Simulation summary

At the r2SCAN+rVV10 level, WCrO6 (Pm) shows an enthalpy of formation of -1.9 eV per atom.

According to SCAN, wurtzite SiGe (P63mc) has an enthalpy of formation of 0.0 eV per atom.